(101)-oriented SiO₂ in the alpha-cristobalite phase with 4.9 surface F atoms per nm², etch step (*O)2SiF2 + Cl2(g) → (*O)SiClF2 + *OCl (Cl2 breaking the Si-O back bond; once the site has reacted with 1 HF), A_cell = 1.63 nm² | transition-state theory on RPBE//r²SCAN+rVV10 (remark: r2SCAN+rVV10 missed its lab check on barriers; a higher saddle may lie on the way; a lower path may exist) | log10 of the forward rate per vacant site (s⁻¹) from the gas at a reactant partial pressure of 1 Torr and 25 °C -43.9 | log10 of the forward rate per vacant site (s⁻¹) from the gas at a reactant partial pressure of 1 Torr and 250 °C -24.2 | log10 of the forward rate per vacant site (s⁻¹) from the gas at a reactant partial pressure of 1 Torr and 600 °C -13.6
RuO₄ on Al/Ru-terminated RuAl(110) | r²SCAN+rVV10//rev-vdW-DF2 (remark: the same calculation in rev-vdW-DF2 missed its lab check on binding energies; the slab's lower magnetic state isn't used) | harmonic-oscillator adsorption free energy at 10 Pa, 200 °C -5.73 eV | harmonic-oscillator adsorption free energy at 10 Pa, 300 °C -5.45 eV | harmonic-oscillator adsorption free energy at 10 Pa, 400 °C -5.18 eV
m-HfO₂(-111) chlorinated to 9.2 Cl per nm², ligand transfer Cl* + Zn(CH3)2 → CH3* + ZnCl(CH3), which hands CH3 to a top Hf atom (originally bonded to 4 O and 3 Cl), 1.31 nm² slab cell | r²SCAN+rVV10 (remark: includes the strain of a crowded layer) | Bader charge of the reacting Hf atom at the transition state 2.56 e | Bader charge of the reacting Cl atom at the transition state -0.66 e | Bader charge of the reacting Zn atom at the transition state 0.98 e | Bader charge of the reacting C atom at the transition state -0.53 e
AlN(10-10) with OH and H coadsorbed one per site on all first-layer Al and N atoms respectively, band of the Al-O stretch of O bonded to Al and Hf (mixed with the Hf-O stretch of O bonded to Al and Hf; one mode per cell) at the reacting site after the step O-H* + Hf(NMe2)4 → O-Hf(NMe2)3* + HNMe2, 0.9 nm² per periodic cell | GGA-PBEsol (remark: not checked against measurements; the product may have lower forms) | infrared intensity per cell for polarization perpendicular to the surface 170 km/mol
monoclinic gallium oxide, Re_Ga center, charge +1, spin 3/2, on the Ga site with 6 O at a mean 2.00 Å, about Cs symmetry, nucleus: Ga with 4 O at 1.83 to 1.86 Å, 3.39 Å from the atom with the most spin, mean of 2 alike | r²SCAN on HSE06 geometries (remark: the isotropic part lacks core polarization; in a test radical the isotropic part was over 25% off the all-electron value) | gallium-69 contact hyperfine constant 25.6 MHz | axial hyperfine coupling constant b of ⁶⁹Ga (with A∥ = a + 2b) 1.27 MHz
a-InGaZnO₄ (6.9 OH/nm²), gain peak (mostly the O-H stretch of hydrogen-bonded OH bonded to two Zn) in the infrared difference spectrum (after less before, reacting groups only, field normal to the surface, 20 cm-1 line width) of the step O-H* + Si(OEt)4 → O-Si(OEt)3* + EtOH, 1.2 nm² per periodic cell | r²SCAN+rVV10 (remark: such values missed their lab check in r2SCAN+rVV10; one small patch, and a learned potential made the glass; the product may have lower forms) | vibrational frequency in the harmonic approximation 3567 cm^-1
the gas-phase ligand exchange Ni(CH2CHCH2)2 + GeH4 → NiH(CH2CHCH2) + GeH3CH2CHCH2 | transition-state theory with Eckart tunneling on ωB97M-V//ωB97X-D3(BJ) (remark: not checked against measurements) | log10 of the per-collision reaction probability at 100 °C in the high-pressure limit -17.0 | log10 of the per-collision reaction probability at 200 °C in the high-pressure limit -13.3 | log10 of the per-collision reaction probability at 300 °C in the high-pressure limit -11.6 | log10 of the per-collision reaction probability at 400 °C in the high-pressure limit -10.4
reaction Ni(dmap)2* → Ni(CH3N(CH3)CH2C(CH3)O)(dmap)* + H* on Al-terminated NiAl(100), dmap: 1-dimethylamino-2-propoxide | optB88-vdW//rev-vdW-DF2 (remark: this method puts whole depositions too far uphill; a bond is so stretched that an adsorbate may be little more than its pieces; close to its periodic image, so may depend on the cell's size) | reaction energy at infinite separation of the adsorbed species -0.01 eV
gallium arsenide, (Vac_Ga + B_Ga) complex, charge 0, spin 3/2, about Cs symmetry, nucleus: As with 4 Ga at 2.45 to 2.47 Å, 7.27 Å from the atom with the most spin, mean of 2 alike | DD-PBE0 on HSE06 geometries (remark: the ground state is unsure) | atomic spin population (Voronoi partitioning) 0.043 electrons
H/Si₀.₅Ge₀.₅(100)-(2×1) at a coverage of one H on each dimer atom, etch step (*Ge)2(*SiH)Ge• + HBr(g) → (*Ge)2(*SiH)GeBr + H(g) (the dangling bond taking Br from HBr), A_cell = 1.22 nm² | HSE06-D3(BJ)//r²SCAN+rVV10 with a ωB97M-V cluster correction (remark: r2SCAN+rVV10 missed its lab check on barriers; a lower path may exist; no saddle was found; one random arrangement of the alloy; semilocal DFT tends to lower or remove radicals' barriers) | energy barrier from the adsorbed reactants to the transition state 0.75 eV
hydroxylated α-Al₂O₃(0001) (15.3 bridging OH/nm²), surface O atom (bonded to 2 Al, and to Ga of the adsorbate; accepting an H bond from O; 0.1 Å above the adsorbate-free surface's top heavy atom) beside the adsorbed product of the step O-H* + Ga2Cl6 → O-Ga2Cl5* + HCl, adsorbed at an areal density of 0.73/nm² | PBEsol ΔSCF on r²SCAN+rVV10 geometries (remark: its lab check passed, but had no case like this; the product may have lower forms) | O 1s binding energy (referenced to the vacuum level of the adsorbate-free surface, calibrated to one measured line) 534.33 eV | O 1s core-level shift with respect to the substrate line -0.01 eV
thermal ALD recipe for Pt on Pt(111) (Pt(acac)2 dose, purge, SiH₄ dose, purge), doses: 10 Pa for 2 s then 100 Pa for 10 s, with 5 s purges, acac: acetylacetonate | a mean-field microkinetic model on RPBE//rev-vdW-DF2 (worse than guessing on published processes) (remark: this model missed its lab check; the model has no sink for the precursor's carbon, so any that stays limits growth; saturation is unsure, as dense layers rebuild the surface; no growth of Pt, with solid PtSi favoured; that may be false, as this functional puts deposition too far uphill) | net Pt loading per cycle at T = 100 °C 0.00 atoms/nm²
rutile titanium dioxide (space group P4₂/mnm), Cu_Ti center, spin state with total moment 1 μB for defect charge -2 and 0 μB for defect charge -3 | r²SCAN (remark: depends on the cell's size) | ΔQ in the one-dimensional configuration coordinate diagram (-2/-3) 1.34 amu^½ Å | peak atomic displacement for the -2/-3 charge-state pair 0.12 Å
the reaction Ni(dmap)2* → Ni(dmap)* + dmap* on Ni/Si-terminated NiSi(010) (axes b < a < c), dmap: 1-dimethylamino-2-propoxide | RPBE//rev-vdW-DF2 (remark: may include a sideways shift of the top layer, which this method favours; the top lies below the separated reactants or products) | barrier height from the adsorbed reactant to the transition state -0.07 eV
monoclinic ZrO2 (space group P21/c), Al on Zr's site next to interstitial H, charge -1, spin 1/2, about C1 symmetry, nucleus: Zr with 7 O at 2.08 to 2.41 Å, with the most spin | DD-PBE0 on HSE06 geometries (remark: hardly checked against measurements for such a metal; this charge is never the stable one; much of the isotropic part may be the PAW potential's error; the isotropic part is numerically unsure by about 3 MHz; the orbital term is left out, and may be large; the isotropic part lacks core polarization) | ⁹¹Zr Fermi contact term A_iso 69.6 MHz
Si(110), with one F on each top Si atom, etch step (*Si)(*SiF)2SiF + H2O(g) → (*Si)(*SiF)2Si(OH) + HF(g) (H2O replacing F), 1.25 nm² cell | rev-vdW-DF2//r²SCAN+rVV10 (remark: r2SCAN+rVV10 missed its lab check on barriers) | energy barrier from the adsorbed reactants to the transition state 1.03 eV | ΔE_TS vs. isolated reactants 0.67 eV | reverse barrier from the adsorbed products 0.30 eV
beta-silicon nitride, (Ti_Si + C_Si) complex, net magnetization 0 μB (q = -2), 1 μB (q = -3), metastable geometry for q = -3 | DD-r²SCAN (remark: the spin is unsure; such values missed their lab check) | luminescence band width at 0 K for capture of an electron by the defect with charge -2 0.54 eV | PL FWHM (0 K, hole capture, initial charge -3) 0.55 eV
AlOs (space group Pm-3m), Pᵢ center, most favorable position, P surrounded by 2 Al and 4 Os atoms, supplied by PH₃ decomposition with H₂ evolution | RPBE on rescaled r²SCAN geometries (remark: not checked against measurements) | energy of solution ΔE_sol (ZPE not included) 3.62 eV | heat of solution with the ZPE correction calculated in r2SCAN 3.49 eV
adsorbate-free Ru(0001) surface, ordered monolayer of the carboxylic acid C7HF5O2 (R-COOH → RCOO* + ½ H2, R = pentafluorophenyl), packing density 3.17 molecules/nm², 2 per supercell | rev-vdW-DF2 (remark: this kind of calculation missed its lab check) | coating thickness t (highest atom of the surface before coating to highest atom of the monolayer, H ignored) 8.3 Å
4H-silicon carbide, vanadium replacing Si, 4H polytype, charge 0, spin 1/2, on the quasi-cubic site of Si, about Cs symmetry, nucleus: Si with 4 C at 1.87 to 1.89 Å, 3.09 Å from the atom with the most spin, mean of 2 alike, the higher in isotropic coupling's size of 2 such | r²SCAN on HSE06 geometries (remark: the isotropic part lacks core polarization) | ²⁹Si isotropic hyperfine coupling constant -28.3 MHz | b(²⁹Si) (A∥ = a + 2b) -1.56 MHz
amorphous InGaZnO_x (In/Ga/Zn molar ratio 2/3/1), Ga atom (bonded to 5 O; 3.33 Å from the defect) at interstitial H (charge -1; as H on metal; nearest metals In at 1.7 Å, In at 3.0 Å, Ga at 3.1 Å, Ga at 3.3 Å and Ga at 3.6 Å) | LAK on r²SCAN geometries (remark: such values missed their lab check; a learned potential made the glass; usually not the lowest form at this charge) | C_Q(⁷¹Ga) -10.4 MHz
decomposition of surface-bound H₂ to 2 surface-bound hydrogen atoms on the Rh(100) facet | RPBE//rev-vdW-DF2 (remark: it probably has a faster way to split; no saddle was found on the path; the top lies below the separated reactants or products) | E_a along the proposed path (from the adsorbed reactant) -0.05 eV | E_max of the proposed path vs. gas-phase reactant 0.00 eV
boron nitride (space group P6₃mc), wurtzite, (10-10)[-12-10] shear, all other stress components relaxed | r²SCAN | volumetric strain at a shear strain of 1.4% 0.0 % | volumetric strain at a shear strain of 3.5% 0.1 % | volumetric strain at a shear strain of 7% 0.2 % | volumetric strain at a shear strain of 10.5% 0.5 % | volumetric strain at a shear strain of 14% 0.9 % | volumetric strain at a shear strain of 17.5% 1.5 %
amorphous indium zinc oxide with an atomic In:Zn ratio of 2:1, In atom (with a share of the trapped electrons; neighbours O at 2.08, 2.26, 2.26, 2.35 and 2.49 Å; nearest metal In at 3.02 Å; 2.81 Å from the defect) at interstitial H (charge -1; as a hydroxyl; nearest metals In at 2.6 Å, In at 2.8 Å, In at 2.8 Å, In at 2.8 Å and In at 3.2 Å) | LAK on r²SCAN geometries (remark: such values missed their lab check, which had only other elements; a learned potential made the glass; it may ionize in a larger cell; metals trap two of the electrons, and in HSE06 such forms are almost never as stable as charge +1; includes a lasting rearrangement of the glass) | ¹¹⁵In quadrupolar coupling constant C_Q -317 MHz | η (EFG) 0.09
aq. H₂SO₅ oxidation of GeH₂(OH)-SiH₃ (Ge-Si bond, SiGe cluster model), 3 additional explicit water molecules, 1 M preassociated etchant, stepwise oxidation | ωB97M-V/SMD//B3LYP-D4 (remark: this method missed its lab check) | ΔG_RC relative to isolated reactants (T = 25 °C) 9.9 kJ/mol | free energy of the intermediate before bond cleavage with respect to the isolated reactants at 25 °C 74.2 kJ/mol | Gibbs energy of the second transition state relative to the separated reactants (Ge-O forms, Ge-Si breaks, O-O breaks and H transfer, 25 °C) 82.9 kJ/mol | ΔG_PC relative to isolated reactants (T = 25 °C) -448.1 kJ/mol
elementary step CH₃OH* → CH₃* + OH* over Mo(110) in the presence of 12.5 preadsorbed CO species per nm², slab cell with a surface area of 1.12 nm² | harmonic transition-state theory on r²SCAN+rVV10//rev-vdW-DF2 (remark: the same calculation in rev-vdW-DF2 missed its lab check on clean surfaces' barriers) | log₁₀ of the forward rate constant k_f (s⁻¹) at 200 °C 0.7 | log₁₀ of the forward rate constant k_f (s⁻¹) at 300 °C 2.8 | log₁₀ of the forward rate constant k_f (s⁻¹) at 400 °C 4.4 | log10 of the site-normalized backward rate constant in s⁻¹ at unit coverages, 300 °C -7.6 | log10 of the probability of reaction per impinging gas molecule at 300 °C, provided the layer does not block it -6.9
gas-phase reaction Hf(MeCp)2(CH3)2 + SiH3OSiOSiH3 → Hf(Si(CH3)(OSiH3)2)(MeCp)2(CH3), second reactant: a molecular model of a twofold Si, which is a silylene; surface modeled: silica | ωB97X-D3(BJ) | molar reaction entropy Δ_rS at T = 298 K and p = 1 bar -189.1 J/(mol K) | vibrational zero-point term in Δ_rH 8.8 kJ/mol
amorphous indium gallium oxide with an atomic In:Ga ratio of 1:2, H atom (neighbours Ga at 1.52 Å (which has 3 O); nearest O at 2.38 and 2.56 Å) at interstitial H (charge -1; as H on metal; nearest metals Ga at 1.5 Å, Ga at 2.8 Å, Ga at 3.0 Å, Ga at 3.3 Å and In at 3.4 Å) | r²SCAN (remark: such values missed their lab check, which had only other elements; a learned potential made the glass; usually not the lowest form at this charge) | ²H quadrupolar coupling constant (C_Q) 0.088 MHz | η (EFG) 0.02
unsupported 5-cation-layer Hf₀.₅Zr₀.₅O₂ (101) slab cleaved from the tetragonal P42/nmc phase, Miller indices referred to a 3.6 × 3.6 × 5.2 Å cell, alternating Hf and Zr planes, 5 H₂O adsorbed per 45 Å² cell on each surface | r²SCAN on r²SCAN+rVV10 geometries (remark: not checked against measurements; it may have no barrier to the lower form; only metastable) | E_rel w.r.t. monoclinic P21/c bulk and H₂O(g) at 0 K -43.6 meV per cation
wurtzite GaN (space group P63mc), Mg on Ga's site next to interstitial F, charge -1, spin 1/2, about Cs symmetry, nucleus: F with 1 Mg at 1.85 Å, part of the defect, 2.18 Å from the atom with the most spin | PBEsol on HSE06 geometries (remark: in a test radical the isotropic part was over 25% off the all-electron value) | ¹⁹F isotropic hyperfine interaction A_iso 194 MHz | axial component b of the fluorine-19 hyperfine interaction (A∥ = a_iso + 2b) 179 MHz
orthorhombic antipolar HfO₂ (space group No. 61, Pbca) containing aluminum on 12.5% of its cation sites and charge-balancing oxygen vacancies on 3.12% of its O sites, coherent with the (111) plane of the polar phase at +2% biaxial strain, in its own most stable orientation, one SQS supercell (Hf₂₈Al₄O₆₂) | DFT-LDA (remark: not checked against measurements) | calculated E_g (counting any defect levels) 3.99 eV
Ge4SeS3 (space group P-1), N on Se's site, an ordered alloy | r²SCAN+rVV10 | unpaired electron count at charge 0 1 | unpaired electron count at charge -1 0.0